Computed values

Compound	System	Method	Smallest Wiberg index between strontium and a coordinated carboxyl oxygen	Largest strontium–carboxyl oxygen Wiberg bond order	Lowest Wiberg index between strontium and an aqua ligand	Maximum strontium–water bond order (Wiberg)
[Sr(C2O4)(H2O)6](aq)	square antiprismatic, singlet, ligand bound by 2 carboxyl O; ligand, in any protonation state: oxalate	ωB97M-V/SMD//B3LYP-D4 with no outer waters	0.06	0.07	0.04	0.05